Calculated properties

Within optB86b-vdW, a neutral vacancy on the Cl sublattice (site 1 of 6) in FrBrCl3 (space group P1) (30 atoms per supercell) is found to have a theoretical E_LUMO − E_HOMO of 0.821 eV.